DFT results

crystal  space group  case  functional  result
TiNiP  Pnma  -  HSE06  density of states within about 0.4 eV of the Fermi level 0.438 states/eV per atom
Ta2Te8ICl  P1  -  PET-OMAD-S+D3(BJ) (machine-learned potential)  bulk modulus 37 GPa
BeZnS<sub>2</sub>  Cm  -  PBEsol  static permittivity 8
ScTaRuFe  F-43m  W substituting for Ta, 1 in 8  r2SCAN  density of states within about 0.4 eV of the Fermi level 0.489 states/eV per atom